Simulation summary

diamond cubic Si in Fd-3m, Ag on Si's site next to interstitial H, charge -1, Cs symmetry by r2SCAN -> length of the H–Si bond at the defect center in a supercell of 64 lattice sites with single-k-point sampling 1.533 Å, total spin magnetic moment 1 Bohr magnetons
zircon-type hafnium orthosilicate, vacancy–H defect pair (V_O–H_i), C1 geometry, q = -3 by HSE06 at r²SCAN's lattice -> H–Si bond length at the defect 1.753 Å